Simulation summary

Calculations on Ge substituting for Cu in Cu2ZnSiSe4 (Pmn21) (1 in 8) with PBEsol yield a theoretical HOMO-LUMO energy gap ΔEHL of 0.000 eV.